Calculated properties

| crystal | space group | system | theory | remark | result |
|---|---|---|---|---|---|
| alpha-Al2O3 | R-3c | Si on Al's site next to interstitial O, charge -1 | DFT-r2SCAN | such values missed their lab check | mean initial-state O 1s binding energy shift of 2 atoms at 6.3 Å from the defect centre, relative to the pristine crystal -0.85 eV |
| alpha-quartz SiO2 | - | V_O-F_O pair, charge state +1 | DFT-r2SCAN | such values missed their lab check | ΔE_B(O 1s) w.r.t. perfect bulk (initial-state approx., 1 atom, 3.4 Å from defect center) 1.37 eV; ΔE_B(O 1s) w.r.t. perfect bulk (initial-state approx., 1 atom, 3.6 Å from defect center) 0.96 eV; ΔE_B(O 1s) w.r.t. perfect bulk (initial-state approx., 1 atom, 3.8 Å from defect center) 1.41 eV; ΔE_B(O 1s) w.r.t. perfect bulk (initial-state approx., 1 atom, 4.1 Å from defect center) 0.77 eV; ΔE_B(O 1s) w.r.t. perfect bulk (initial-state approx., 1 atom, 4.3 Å from defect center) 0.67 eV |